Computed values

Calculations on the reaction Si3H8* → SiH3SiH2SiH2* + H* on Ni-terminated δ-Ni2Si(100) (axes b < a < c) precovered with 2.9 PF3 per nm² (1.05 nm² cell) with rev-vdW-DF2 (remark: this method missed its lab check on clean surfaces' barriers; the layer rearranges into a higher form than its reference, and a lower one may exist; an adsorbate has partly split) yield a reverse activation barrier from the separately adsorbed products of 0.36 eV. With RPBE//rev-vdW-DF2, we obtain for N2O* dissociation to NO* + N* on CH2CHCHCH2/Mo(110) with 1.8 CH2CHCHCH2 species/nm² (slab cell with a surface area of 1.12 nm²) (remark: the layer rearranges into a lower form than its reference; the layer has a lower arrangement that the search missed; the layer rearranges into a higher form than its reference, and a lower one may exist) a reverse activation barrier from the separately adsorbed products of 2.62 eV. Calculations on C2H4(ads) → 2 CH2(ads) on NiSi2(111) (Si-terminated) with a preadsorbed Si coverage of 15.6 nm⁻² (slab cell with a surface area of 1.15 nm²) with rev-vdW-DF2 (remark: this method missed its lab check on clean surfaces' barriers; the surface itself rearranges; an adsorbed state may be short-lived; the products may have a lower form, or attract) yield a reverse activation barrier from the separately adsorbed products of 1.52 eV. With rev-vdW-DF2, we obtain for chlorine transfer to the surface (MoOCl* → MoO* + Cl*) on Si-terminated Mo3Si(110) with an initial Si adatom density of 14.8 nm⁻² (slab cell with a surface area of 1.35 nm²) (remark: this method missed its lab check on clean surfaces' barriers; the surface itself rearranges; an adsorbed state may be short-lived; the layer rearranges into a higher form than its reference, and a lower one may exist; the layer has a lower arrangement that the search missed) a reverse activation barrier from the separately adsorbed products of 0.27 eV. Calculations on the reaction HCOOH* → HCO* + OH* on Ru(0001) precovered with 1.3 hfac per nm² (1.59 nm² cell, hfac: hexafluoroacetylacetonate) with rev-vdW-DF2 (remark: this method missed its lab check on clean surfaces' barriers) yield a reverse activation barrier from the separately adsorbed products of 0.75 eV. Calculations on the reaction Si3H8* → SiH3SiHSiH3* + H* on Co/Si-terminated CoSi(100) precovered with 1.9 (Cp) per nm² (1.56 nm² cell) with rev-vdW-DF2 (remark: this method missed its lab check on clean surfaces' barriers) yield a reverse activation barrier from the separately adsorbed products of 0.80 eV and a transition-state energy relative to the gas-phase reactant of -2.80 eV. With r2SCAN+rVV10//rev-vdW-DF2, we obtain for the reaction SiH2I2* → SiH2I* + I* on Si-terminated NbSi2(10-12) precovered with 7.8 CH3O per nm² (1.53 nm² cell) (remark: the same calculation in rev-vdW-DF2 missed its lab check on clean surfaces' barriers; the surface itself rearranges; the layer rearranges into a higher form than its reference, and a lower one may exist; an adsorbed state may be short-lived; the saddle has no imaginary mode on a rigid slab) a reverse activation barrier from the separately adsorbed products of 2.02 eV. With RPBE//rev-vdW-DF2, we obtain for the surface reaction Si3H8* → SiH3SiHSiH3* + H* over IrSi(011), Si-terminated, axes b < a < c, with a preadsorbed Cl density of 8.9 per nm² (slab cell with a surface area of 1.57 nm²) (remark: the layer rearranges into a higher form than its reference, and a lower one may exist) a reverse activation barrier from the separately adsorbed products of 1.16 eV. Calculations on the reaction Si3H8* → SiH3SiH2* + SiH3* on Ru/Si-terminated CsCl-type RuSi(110) precovered with 2.1 tmm per nm² (0.97 nm² cell, tmm: trimethylenemethane) with optB88-vdW//rev-vdW-DF2 (remark: the same calculation in rev-vdW-DF2 missed its lab check on clean surfaces' barriers; a bond is so stretched that an adsorbate may be little more than its pieces; the barrier may be far too high, as the path may not begin at the reactant's lowest pose; the layer rearranges into a higher form than its reference, and a lower one may exist) yield a reverse activation barrier from the separately adsorbed products of 2.32 eV. With r2SCAN+rVV10//rev-vdW-DF2, we obtain for BH3* + F* → BH2* + HF* on Ir(211) predosed to 12.8 F per nm² (slab cell with a surface area of 1.09 nm²) (remark: the same calculation in rev-vdW-DF2 missed its lab check on clean surfaces' barriers; a bond is so stretched that an adsorbate may be little more than its pieces; the layer rearranges into a higher form than its reference, and a lower one may exist; an adsorbed state may be short-lived) a reverse activation barrier from the separately adsorbed products of 1.88 eV.